Ag2GeTe2Se in Cmc21, orthorhombic, (110) face; r2SCAN+rVV10; surface energy σ 0.32 J/m^2
Pd2Te in Cmc21, orthorhombic, (131) face; r2SCAN; surface energy σ 0.55 J/m^2